Calculated properties

PBEsol ΔSCF on r2SCAN geometries gives a Ta interstitial (Ta_i) in monoclinic HfO2 (charge +3, atom: Hf with 7 O at 2.03 to 2.33 Å and 1 Ta at 2.52 Å, 2.5 Å from the defect) (remark: such values missed their lab check, which had only other elements; the ground state's spin is unsure; the frozen core may make Hf's shifts 10 to 20% too large; less sure, as charge may have moved towards the hole) a binding-energy shift of the Hf 4f photoemission peak from its position in the defect-free material of -0.68 eV.
r2SCAN+rVV10 predicts that the band of the bend of OH bonded to Ga and Si (the higher in wavenumber of 2 such; one mode per cell) at the reacting site after the step O-SiH2(NHtBu)* + H2O → O-SiH2(OH)* + tBuNH2 (earlier: SiH2(NHtBu)2 binds at O-H and loses NHtBu as tBuNH2) on amorphous InGaZnO4 slab bearing 6.9 OH per square nanometer of surface (1.2 nm² supercell) (remark: such values missed their lab check in r2SCAN+rVV10; one small patch, and a learned potential made the glass; the product may have lower forms) has a harmonic wavenumber of 917 cm⁻¹ and a harmonic frequency of the deuterated isotopologue (D replacing H) of 676 cm⁻¹.